| crystal | symmetry | case | functional | remark | result |
|---|---|---|---|---|---|
| GeVAsO₆ | P312, #149 | - | HSE06 | without LO-TO splitting | top optical phonon 745 cm⁻¹ |
| wurtz-stannite Cu₂CdSiS₄ | - | uniaxial strain ε = -1.5% along [010] | PBEsol | - | lowest optical phonon at the zone centre (negative if imaginary) 47.82 cm⁻¹ |
| face-centered cubic Pd | - | uniaxial strain ε = -0.8% along [111] | EAM (force field) | - | energy relative to the unstrained cell 0.519 meV/atom; uniaxial stress, positive in tension -1.407 GPa |
| K₂MgSnS₄ | I-42m, #121 | - | r2SCAN+D3(BJ)-ATM | without LO-TO splitting | top optical phonon 379 cm⁻¹ |